Calculated properties

PtCo2Fe9 (P4/mmm, #123)
functional: EAM (force field)
Hill-averaged shear modulus GH: 81.83 GPa
polycrystalline Young's modulus (Hill): 215.8 GPa
elastic constant C11: 347.0 GPa
elastic constant C12: 86.28 GPa
elastic constant C13: 169.0 GPa
elastic constant C33: 242.8 GPa

C40 Al2W, 4 GPa
functional: HSE
density of states within about 0.2 eV of the Fermi energy: 0.534 states/eV per atom

Al2SSeTe (Cm, #8)
functional: vdW-DF2
polycrystalline transverse sound velocity: 2.284 km s⁻¹
θD from elastic constants: 246.2 K

CrWSi4C6 (P3m1, #156), biaxially strained by +2.4% in the (0001) plane
functional: GGA-PBEsol
out-of-plane strain ε⊥ for the (0001) orientation: -1.065 %

Ta2WN3 (P3), -4.5% biaxial strain in the (0001) plane
functional: GGA-PBEsol
density of states within about 0.4 eV of the Fermi energy: 0.387 states/eV per atom
energy relative to the unstrained structure: 94.20 meV atom⁻¹
average in-plane normal stress (+ tensile, − compressive): -30.78 GPa

Pb3PdSr (I4mm, #107)
functional: HSE
formation energy: -0.5 eV/atom

Al4Ga3Ba2Ge (P-4m2, #115)
functional: GGA-PBEsol
elastic constant C33: 99.56 GPa
elastic constant C44: 53.90 GPa
Poisson's ratio (Voigt–Reuss–Hill average): 0.212
longitudinal sound velocity vl (polycrystalline): 4.731 km s⁻¹
polycrystalline transverse sound velocity: 2.861 km s⁻¹
θD from elastic constants: 335.5 K

SiSe2 (I-42d, #122), 6 GPa
functional: HSE
theoretical bandgap energy: 2.5 eV
measured: SiSe2 (phase not stated) at ambient pressure: band gap = 2.4 eV

BiMn2Na3O6 (C2/m, #12)
functional: CHGNet 0.3.0 (machine-learned potential)
V/N: 13 Å³ per atom

Ru3Nb2Ta3 (Cmmm, #65)
functional: r²SCAN
formation energy: -0.3 eV/atom

AlAsSe (P21/m, #11)
functional: DFT-LDA
V/N: 25 Å³ per atom

Si5Se6 (C2/m, #12)
functional: r²SCAN
lattice constant a: 6.511 Å
lattice constant b: 11.37 Å
c: 6.564 Å
theoretical density: 4.438 g cm⁻³
mean nearest-neighbour distance: 2.515 Å
cell angle beta (conventional cell): 108.9 °

GaNi2PtSc4 (R-3m, #166)
functional: SCAN+rVV10
density of states within about 0.2 eV of the Fermi energy: 0.590 states/eV per atom

Ba2CrNbO6 (Fm-3m)
functional: GGA-PBEsol
remark: not the ground state
V/N: 13 Å³ per atom

RbPbP (P63mc), on the lattice of RbPbAs
functional: PBEsol+D3(BJ)
theoretical minimum direct energy gap: 0.677 eV

Ta2Sr2O7 (Cmc21, #36), +3% (001) biaxial strain, out-of-plane dimension fixed
functional: M06-SX
theoretical bandgap energy: 4.9 eV
measured: unstrained Ta2Sr2O7 (Cmcm): band gap = 4.6 eV (powder)

In4S2Se3Te (Pm), at 1.5 GPa
functional: HSE06+D3(BJ)
onset energy of strong light absorption (abs. coeff. 10/μm): 2.437 eV
power reflection coefficient at 589 nm: 29.27 %
n(589 nm): 3.331
absorption index k at 589 nm: 0.283
n(193 nm): 2.009
absorption index k at 193 nm: 2.077

Pb2Ca (R-3m, #166)
functional: GGA-PBEsol
V/N: 33 Å³ per atom

InNF (C2/m, #12)
functional: rVV10
remark: doubtful
CBM effective mass: 0.65 m0

C20H18 (C2), at 3 GPa
functional: HSE06+D3(BJ)
theoretical minimum direct energy gap: 3.986 eV

K4CuAgSbBi (Cm, #8), +1.5% uniaxial deformation along [001], cell otherwise fixed
functional: ωB97X
theoretical bandgap energy: 5.2 eV

PbMg2F6 (P-31m, #162)
functional: r²SCAN
V/N: 14 Å³ per atom

PbCdTeO6 (P312, #149)
functional: PET-OMat-S (machine-learned potential)
remark: without LO-TO splitting
top zone-centre optical mode: 583 1/cm

AlYO3 (Pnma, #62), +3% (100) biaxial strain, out-of-plane dimension fixed
functional: HSE
theoretical minimum direct energy gap: 7.106 eV